Task: estimate the DFT-r2SCAN result for Lu2Cr2C3 (lutetium chromium carbide) (#12) (biaxial ε_∥ = +0.8%, (100) plane).
Answer: E(ε) − E(0) 1.135 meV/atom and avg. in-plane stress (+ = tension) 1.935 GPa

Q: What does DFT-r2SCAN give for Y2NiAl4Ge2 (yttrium nickel aluminum germanide) (#139) (biaxial ε_∥ = -2.4%, (110) plane)?
A: The E(ε) − E(0) is 16.46 meV/atom and the avg. in-plane stress (+ = tension) is -6.246 GPa.

Task: estimate the PET-OMAD-S (machine-learned potential) result for bcc strontium (biaxial ε_∥ = -1.5%, (111) plane).
Answer: E(ε) − E(0) 2.245 meV/atom and avg. in-plane stress (+ = tension) -0.492 GPa

Q: What does DFT-r2SCAN give for CaInF6 (calcium indium fluoride) (#225) (biaxial ε_∥ = -3%, (001) plane) (remark: doubtful)?
A: The E(ε) − E(0) is 20.02 meV/atom.

Task: estimate the PET-OMAD-S (machine-learned potential) result for CaAg2Ge2 (calcium silver germanide) (#139) (biaxial ε_∥ = +1.5%, (001) plane).
Answer: E(ε) − E(0) 2.802 meV/atom and avg. in-plane stress (+ = tension) 1.361 GPa

Q: What does DFT-PBEsol give for Al2Se3S2 (Cm) (+1% uniaxial strain along [010])?
A: The E(ε) − E(0) is 0.619 meV/atom and the stress along the uniaxial loading direction (positive for tension) is 1.024 GPa.

Q: What does DFT-r2SCAN give for antimony telluride (#167) (+2% axial strain along [1-100] at fixed cross-section)?
A: The E(ε) − E(0) is 0.547 meV/atom and the stress along the uniaxial loading direction (positive for tension) is 0.311 GPa.

Q: What does DFT-r2SCAN give for BaPbAl4S8 (barium lead aluminum sulfide) (#89) (biaxial ε_∥ = +1.5%, (100) plane)?
A: The E(ε) − E(0) is 2.998 meV/atom and the avg. in-plane stress (+ = tension) is 1.334 GPa.

Q: What does rVV10 give for COTe (#160) (+2% uniaxial deformation along [11-20])?
A: The E(ε) − E(0) is 0.320 meV/atom and the stress along the uniaxial loading direction (positive for tension) is 0.194 GPa.

Q: What does PET-OMat-S (machine-learned potential) give for Ti2CuAl intermetallic (#47) (biaxial ε_∥ = -1.5%, (001) plane)?
A: The E(ε) − E(0) is 2.512 meV/atom and the avg. in-plane stress (+ = tension) is -1.524 GPa.

Task: estimate the PET-MAD-S 1.6 (machine-learned potential) result for Mg2ZnSe2Te (I-4m2) (+2.25% shear strain between [100] and [001]).
Answer: E(ε) − E(0) 1.298 meV/atom and shear stress component 0.620 GPa

Q: What does DFT-r2SCAN give for Ag6Cu intermetallic (#12) (+3.6% shear deformation between [100] and [010])?
A: The E(ε) − E(0) is 3.185 meV/atom and the shear stress component is 1.744 GPa.

Q: What does SOGGA11 give for Ag3Zn6Ga2BO12 (I222) (+2.25% biaxial strain in the (010) plane)?
A: The E(ε) − E(0) is 3.088 meV/atom and the avg. in-plane stress (+ = tension) is 1.885 GPa.

Q: What does DFT-PBEsol give for a sheet of CdSn5O6 (cadmium tin oxide) (-1.6% in-plane biaxial strain)?
A: The E(ε) − E(0) is 3.885 meV/atom and the mean in-plane 2D stress (positive = tensile) is -0.914 N/m.

Q: What does PET-MAD-S 1.6 (machine-learned potential) give for MgCd2Te3 (magnesium cadmium telluride) (#5) (+1.5% shear deformation between [100] and [010])?
A: The E(ε) − E(0) is 0.389 meV/atom and the shear stress component is 0.260 GPa.

Task: estimate the PET-OMat-S (machine-learned potential) result for PtCo3Ni intermetallic (#160) (+1.5% uniaxial deformation along [010]).
Answer: E(ε) − E(0) 2.334 meV/atom and stress along the uniaxial loading direction (positive for tension) 3.955 GPa